DFT results

r²SCAN run on In4MgCa5 in P4/mmm finished: minimum Ca–In interatomic distance = 3.29 Å, minimum Ca–Mg interatomic distance = 3.42 Å
r²SCAN run on CrMg6S8 in Fm-3m finished: real part of the dielectric function at 633 nm = 4.0, imaginary permittivity ε″ at 633 nm = 0.77